{"formula": "Cs₂HfBr₅I", "sg": "I4mm", "case": "+2% biaxial strain in the (110) plane", "xc": "PBEsol", "volume [Å³/atom]": 37.2}
{"formula": "La₂FeIr₄Sn₃", "sg": "P4̄m2", "xc": "optB86b-vdW", "density of states within about 0.2 eV of the Fermi level [states/eV per atom]": 0.706, "spin polarisation near the Fermi level [%]": -27.57, "largest spin moment on one atom [μB]": 2.686}
{"formula": "ferroelectric lithium metatantalate", "xc": "LAK", "remark": "doubtful", "hole mass (harmonic mean over directions) [m_e]": 1.969}
{"formula": "ordered Zr₀.₅Ti₀.₅Pt₅", "sg": "C2/m", "xc": "r2SCAN", "density of states within about 0.4 eV of the Fermi level [states/eV per atom]": 0.747}
{"formula": "NbW2Mo4", "sg": "C2/m", "case": "+1.6% uniaxial strain along [001], other dimensions held", "xc": "r2SCAN", "mean distance to the nearest neighbour [Å]": 2.731, "shortest distance from Mo to its first shell of neighbours [Å]": 2.712, "longest distance from Mo to its first shell of neighbours [Å]": 2.807}
{"formula": "ordered In₀.₁₂₅Ga₀.₈₇₅Se₀.₆₂₅S₀.₃₇₅", "sg": "P3m1", "xc": "rev-vdW-DF2", "hole mass (harmonic mean over directions) [m_e]": 0.265}
{"formula": "Rb₂CoF₆", "sg": "Fm3̄m", "xc": "r2SCAN+rVV10", "net moment [μB/atom]": 0.56}
{"formula": "RbPtO6I", "sg": "P-31c", "xc": "r2SCAN", "remark": "doubtful", "hole mass (harmonic mean over directions) [m_e]": 5.942}
{"formula": "Mn₅Ga₂Al", "sg": "I4/mmm", "xc": "PBEsol", "remark": "not the ground state", "volume [Å³/atom]": 12.2}
{"formula": "CoP₂O₆ (cobalt(II) metaphosphate)", "sg": "P3̄1m", "xc": "B1WC", "remark": "not the ground state", "computed band gap [eV]": 3.60}
{"formula": "half-Heusler TiNiPb", "xc": "HSE06", "volume [Å³/atom]": 17.7}
{"formula": "ordered GaTe₀.₅Se₀.₅", "sg": "P3m1", "case": "P3m1 order with 0% unlike pairs", "xc": "r2SCAN+D3(BJ)", "volume [Å³/atom]": 27.3}
{"formula": "Sn₈Si₇C", "sg": "R3m", "case": "at 1 GPa", "xc": "PBEsol", "volume [Å³/atom]": 25.1}
{"formula": "La₂GeBr₂", "sg": "P3̄m1", "case": "+1.12% shear strain between [1-100] and [11-20]", "xc": "PBEsol+D3(BJ)", "remark": "doubtful: the gap is so narrow that the bands may be inverted", "mean electron mass [m_e]": 0.25}
{"formula": "C₈H₂F₄Se₄", "sg": "C2/m", "case": "at 4.5 GPa", "xc": "rVV10", "volume [Å³/atom]": 14.5}
{"formula": "CsRbNaYCl6", "sg": "F-43m", "case": "-2.4% biaxial strain in the (001) plane", "xc": "PBEsol", "density [g/cm³]": 3.136, "mean distance to the nearest neighbour [Å]": 2.800, "shortest distance from Rb to its first shell of neighbours [Å]": 3.662, "longest distance from Rb to its first shell of neighbours [Å]": 3.727, "strain normal to the (001) plane [%]": 1.093}
{"formula": "HfMnRhGe", "sg": "F4̄3m", "xc": "BLYP", "Poisson's ratio (Hill average)": 0.352, "longitudinal speed of sound in a polycrystal [km/s]": 4.645, "transverse speed of sound in a polycrystal [km/s]": 2.219, "elastic Debye temperature [K]": 297.8}
{"formula": "ordered Sn₀.₅Si₂.₅N₄", "sg": "F4̄3m", "xc": "MVS", "remark": "doubtful", "hole mass (harmonic mean over directions) [m_e]": 0.883}
{"formula": "CdVF6", "sg": "Fm-3m", "case": "spins ferromagnetic", "xc": "MGGAC", "largest spin moment on one atom [μB]": 1.014}
{"formula": "TiRuIr₂", "sg": "P4/mmm", "xc": "r2SCAN", "density of states within about 0.2 eV of the Fermi level [states/eV per atom]": 1.006, "mean Fermi velocity [10⁵ m/s]": 4.235, "shear modulus (Hill average) [GPa]": 155.3, "Young's modulus (Hill average) [GPa]": 398.0, "elastic constant C11 [GPa]": 425.1, "elastic constant C12 [GPa]": 248.3}
{"formula": "CdBiO₂F", "sg": "P2₁/m", "xc": "r2SCAN+D3(BJ)", "energy of formation [eV/atom]": -1.68}
{"formula": "TaV₇", "sg": "I4/mmm", "case": "+3% shear strain between [001] and [100]", "xc": "HSE06", "computed band gap [eV]": 0.00}
{"formula": "rock-salt tin monotelluride", "case": "+1.5% uniaxial strain along [111]", "xc": "vdW-DF-cx", "energy relative to the unstrained cell [meV/atom]": 0.693, "uniaxial stress, positive in tension [GPa]": 0.505}
{"formula": "NbAu₆Zn", "sg": "P4/mmm", "xc": "HSE06", "remark": "without LO-TO splitting", "top optical phonon [cm-1]": 160}